Calculated properties

With DFT-r2SCAN, we obtain for FeIr₅Al₆ (Cmmm, #65) an average volume per atom of 13.1 Å^3/atom.

Calculations on SrBi₃O₆ (R3̄, #148) with r2SCAN+rVV10 yield a largest atomic magnetic moment of 0.25 μ_B, a spontaneous magnetization of 0.07 T, an absolute value of the spin polarization at E_F of 63 % and an energy change from FM to the most stable non-FM ordering of 4 meV per magnetic atom.

Calculations on Y₂PS (R3̄m, #166) (spin-orbit: if heavy) with linear response in r2SCAN yield an EPC constant λ of 0.29.

With Boltzmann equation in r2SCAN+U, we obtain for orthorhombic CrVO4 (Cmcm) (temperature: 300) an average phonon linewidth-to-frequency ratio at 300 K from the Boltzmann transport equation with r2SCAN+U of 0.65 % and a relative contribution of phonon coherences to the lattice thermal conductivity at 300 K (BTE, r2SCAN+U) of 0.81 %.

Calculations on Hf3Zn5 (Cmmm) with r2SCAN+rVV10 yield an average volume per atom of 16.7 Å^3/atom.

Calculations on sulvanite Cu₃NbTe₄ with r2SCAN+rVV10 yield a formation enthalpy of -0.33 eV/atom.

Calculations on Rb2WO4 (C2/m) with DFT-r2SCAN yield a net magnetization of 0.00 Bohr magnetons per atom.

With r2SCAN+rVV10, we obtain for CrAsS3 (C2/m) a mass per unit volume of 3.54 g/cc, a signed distance to the hull of all other phases (positive above) of 90 meV atom⁻¹ and a cohesive energy of the solid of 3.73 eV/atom.

Calculations on the (111) surface plane of YNi₄Cu₈ (I4/mmm, #139) (spin polarisation off) with DFT-r2SCAN yield a surface energy σ of 1.79 J m-2.

With DFT-HSE06, we obtain for alpha-Li₂O a net magnetization of 0.00 Bohr magnetons per atom.

Calculations on ScIn₂ (Cmmm, #65) with DFT-r2SCAN yield a ρ_ph(300 K) along the best-conducting direction (r2SCAN, SOC-corrected where applicable) of 13.80 uOhm cm.

With Meep, on r2SCAN, we obtain for HfNb₅ (Cmmm, #65) a WGP ER (λ = 193 nm) of 14.9 dB and a transmittance of the wire-grid polariser at a wavelength of 193 nm of 35 %.

Calculations on KCu3As2 (C2/m) with r2SCAN+rVV10 yield a shear modulus of 30 GPa and an E of 77 GPa.

Calculations on NdIrGeSi (Cmcm, #63) with DFT-r2SCAN yield a formation enthalpy of -1.00 eV/atom.

With DFT-r2SCAN, we obtain for B8 AlP a net magnetization of 0.00 Bohr magnetons per atom.

Calculations on Sr₅Bi₂O₂ (P4/mmm, #123) with DFT-HSE06 yield an average volume per atom of 28.9 Å^3/atom.

Calculations on SrZnB₂O₅ (C2, #5) with r2SCAN's bands fitted to HSE06's (with spin-orbit coupling) yield a HSE06 band gap of the underlying bands, including spin–orbit coupling of 5.53 eV.

Calculations on Cu2InGaS4 (I-4) with DFT-r2SCAN yield a calculated smallest direct band-gap energy E_g,dir of 0.79 eV.

Calculations on Zn₂Sn₂Sb₃P (C2, #5) with DFT-r2SCAN yield a formation enthalpy of -0.13 eV/atom.

Calculations on Gd₂ReO₅ (P4/n, #85) with DFT-HSE06 yield a calculated energy band gap of 2.05 eV.

Calculations on the (110) surface plane of Ba₄InBi₄ (P4̄3n, #218) with DFT-r2SCAN yield a surface energy σ of 0.52 J m-2.

With r2SCAN+U, we obtain for LiVO(PO4)·2H2O (Cmce) a mass per unit volume of 2.65 g/cc and a signed distance to the hull of all other phases (positive above) of 16 meV atom⁻¹.

Calculations on Ca₂V₃O₈ (C2/m, #12) with derived from Berry phases for the Born charges (r2SCAN+U) yield a largest principal value of Z*(V) of 7.96 e.

Calculations on Y₄Ag₃In (R3̄m, #166) with DFT-r2SCAN yield an average volume per atom of 24.6 Å^3/atom.

Calculations on Y₆SbP₄ (Cmcm, #63) with r2SCAN+rVV10 yield a mass per unit volume of 4.76 g/cc, a signed distance to the hull of all other phases (positive above) of -2 meV atom⁻¹, a cohesive energy of the solid of 5.58 eV/atom and a DOS(E_F) of 0.37 per eV per atom.

Calculations on CuTi₂O₂(PO₄)₂ (P2₁/c, #14) with r2SCAN+U (remark: without scattering by spins) yield a lattice thermal conductivity along the a axis at 300 K from the Boltzmann transport equation with r2SCAN+U of 3.44 W m-1 K-1, a lattice thermal conductivity along the b axis at 300 K (BTE, r2SCAN+U) of 3.75 W m-1 K-1, a c-axis lattice thermal conductivity at 300 K from the Boltzmann transport equation with r2SCAN+U of 2.94 W m-1 K-1, a largest eigenvalue of κ_lat (r2SCAN+U, phonon BTE, T = 300 K) of 3.75 W m-1 K-1 and an average κ_L at 300 K without isotope scattering (r2SCAN+U, phonon BTE) of 3.46 W m-1 K-1.

With DFT-HSE06, we obtain for CdGa₄Sb₄Se (R3m, #160) a minimum direct CB1–CB2 splitting near the CBM (HSE06, up to 5 eV) of 0.21 eV.

With DFT-r2SCAN, we obtain for the (102) surface plane of ErWC₂ (Pnma, #62) a work function Φ of 3.41 eV.

Calculations on RbSbTeO6 (Imma) (temperature: 300, mass of: Rb, mass: 2.0) with Boltzmann equation in r2SCAN, with Rb's mass set to 2 yield an average lattice thermal conductivity at 300 K (BTE, r2SCAN) with the atomic mass of one element changed of 7.34 W m-1 K-1, a lattice thermal conductivity along the most conductive direction at 300 K (BTE, r2SCAN, atomic mass of one element changed) of 9.90 W m-1 K-1, a lowest directional κ_L at 300 K (r2SCAN, phonon BTE, mass of one element altered) of 5.59 W m-1 K-1, a ratio of κ_ph along the most conductive direction to that along the least conductive at 300 K with one element assigned a different mass (Boltzmann transport, r²SCAN meta-GGA) of 1.77, a κ_lat (avg., isotopically pure, 300 K, r2SCAN-BTE, mass of one element modified) of 7.36 W m-1 K-1 and an average phonon linewidth-to-frequency ratio at 300 K from the r2SCAN Boltzmann transport equation with the mass of one element modified of 2.57 %.

With r2SCAN, of the electrons alone, at long wavelengths, we obtain for BaAg₂SiS₄ (I222, #23) a Δn of 0.179 and an optical index n of 2.396.

Calculations on Ti₅VC₃ (C2/m, #12) with DFT-r2SCAN yield a bulk modulus of 203 GPa.

Calculations on MgBeSi₂P₄ (I4̄, #82) with strained cells' levels (r2SCAN, without spin-orbit coupling) yield a valence-band deformation potential of 2.1 eV.